formula  space group  functional  absorption of a small sphere in water (400 to 700 nm) [μm²/μm³]  absorption of a small sphere in water (700 to 1350 nm) [μm²/μm³]
EuZnPH  P6_3mc  r²SCAN  4.7  4.9
Zr2Pd3Au4  C2/m  r²SCAN  11  4.9